Computed values

Formula & Symmetry & System & Theory & Result \\
\hline
ZrAl3-type Pd$_{3}$In & - & (100) plane strained biaxially by +1% & hybrid DFT (HSE06) & wavenumber of the lowest-lying optical phonon at the Brillouin zone centre (negative if imaginary) 94.19 cm⁻¹ \\
MgGeSb$_{2}$O$_{8}$ & C2/m & - & DFT (r2SCAN) & wavenumber of the lowest-lying optical phonon at the Brillouin zone centre (negative if imaginary) 108.6 cm⁻¹; direction-averaged optical dielectric constant 3.793; long-wavelength refractive index n$_{∞}$ averaged over polarisation directions 1.948 \\
NaLiSe & P4/nmm & - & PET-OMat-S (machine-learned potential) & wavenumber of the lowest-lying optical phonon at the Brillouin zone centre (negative if imaginary) 99.96 cm⁻¹ \\
Ga$_{4}$Te$_{3}$Se & P3m1 & [0001]–[11$\bar{2}$0] shear strain: +2.25% & HSE06+D3 & wavenumber of the lowest-lying optical phonon at the Brillouin zone centre (negative if imaginary) 11.78 cm⁻¹ \\
Cd$_{3}$HgS$_{2}$Te$_{2}$ & P3m1 & -1% axial strain in the [0001] direction & N12 & wavenumber of the lowest-lying optical phonon at the Brillouin zone centre (negative if imaginary) 20.48 cm⁻¹ \\
MgZn$_{2}$Te$_{3}$ & P3m1 & - & DFT (r2SCAN) & wavenumber of the lowest-lying optical phonon at the Brillouin zone centre (negative if imaginary) 37.25 cm⁻¹; average lattice thermal conductivity at 300 K 10.86 W m⁻¹ K⁻¹; phonon thermal conductivity perpendicular to the c-axis at 300 K 11.35 W m⁻¹ K⁻¹; lattice thermal conductivity (κ$_{xx}$ + κ$_{yy}$ + κ$_{zz}$)/3 at 300 K with one isotope per element 11.27 W m⁻¹ K⁻¹ \\
SrAl2S4 & I422 & - & PET-OMat-S (machine-learned potential) & wavenumber of the lowest-lying optical phonon at the Brillouin zone centre (negative if imaginary) 57.51 cm⁻¹ \\
TaSi & I4$_{1}$md & at the lattice parameters of TaAs & hybrid DFT (HSE06) & wavenumber of the lowest-lying optical phonon at the Brillouin zone centre (negative if imaginary) 92.68 cm⁻¹ \\